Simulation summary

According to TASK, a Si vacancy with added 3 H near the interface of nitrided SiO2 on 4H-SiC(11-20) (2.2 Å into the 4H-SiC from interface 1) (remark: one site in one model; the same calculation in HSE06 missed its lab check) has a thermodynamic charge-state transition energy (0/-1) measured from the valence band top of 4H-SiC of 1.24 eV.